formula & system & functional & remark & result \\
\hline
SiO2-on-GaN heterostructure with (1-100) substrate orientation & N vacancy (charge +3; 3.4 Å into the GaN from the interface; nearest its centre are Ga at 2.4 Å, Ga at 2.4 Å and Ga at 2.4 Å) in a stack & PBEsol on HSE06 geometries & atoms' shifts narrowly missed their lab check; one small model of the interface & initial-state Ga 2p core-electron binding energy shift (ΔCEBE) induced by the defect on one atom lying 2.4 Å from its centre, the lower in value of 2 classes at that radius 1.94 eV; defect-induced Ga 2p core-level binding energy shift (initial-state approximation, mean of 2 atoms at 2.4 Å from the defect centre, higher-valued of 2 groups there) 2.08 eV; Ga 2p ΔBE due to the defect (initial state, single atom, r = 2.8 Å from the defect centre) 1.80 eV; mean initial-state N 1s core-electron binding energy shift (ΔCEBE) induced by the defect on 4 atoms lying 3.2 Å from its centre, the lower in value of 2 classes at that radius 1.36 eV; defect-induced N 1s core-level binding energy shift (initial-state approximation, mean of 4 atoms at 3.2 Å from the defect centre, higher-valued of 2 groups there) 1.49 eV; Ga 2p ΔBE due to the defect (initial state, single atom, r = 3.2 Å from the defect centre) 1.35 eV \\
HfO2-on-GaN heterostructure with (0001) substrate orientation & Ga dangling bond (backed by three N) (charge +1; 1.2 Å into the GaN from the interface at the Ga face (0001) of GaN; nearest its centre are Ga at 0.0 Å, N at 1.9 Å and N at 1.9 Å) in a stack & PBEsol on HSE06 geometries & atoms' shifts narrowly missed their lab check; one small model of the interface & defect-induced initial-state Ga 2p binding-energy shift averaged over 2 atoms 3.3 Å from the defect center 0.30 eV; O 1s ΔBE due to the defect (initial state, single atom, r = 3.6 Å from the defect centre) 0.24 eV; defect-induced initial-state N 1s binding-energy shift averaged over 2 atoms 3.7 Å from the defect center 0.27 eV \\
amorphous-Al2O3/β-Ga2O3(-201) stack & O vacancy (charge +2; 6.0 Å into the β-Ga2O3 from the interface; nearest its centre are Ga at 2.2 Å, Ga at 2.3 Å and Ga at 2.3 Å) in a stack & PBEsol on HSE06 geometries & atoms' shifts narrowly missed their lab check; one small model of the interface; the glass has partly ordered & Ga 2p ΔBE due to the defect (initial state, single atom, r = 2.2 Å from the defect centre) 0.91 eV; defect-induced initial-state Ga 2p binding-energy shift averaged over 2 atoms 2.3 Å from the defect center 0.92 eV; defect-induced initial-state O 1s binding-energy shift averaged over 3 atoms 2.5 Å from the defect center 0.92 eV; defect-induced initial-state O 1s binding-energy shift averaged over 2 atoms 2.8 Å from the defect center 0.64 eV; mean initial-state O 1s core-electron binding energy shift (ΔCEBE) induced by the defect on 2 atoms lying 2.9 Å from its centre, the lower in value of 2 classes at that radius 0.28 eV; defect-induced O 1s core-level binding energy shift (initial-state approximation, mean of 2 atoms at 2.9 Å from the defect centre, higher-valued of 2 groups there) 0.64 eV \\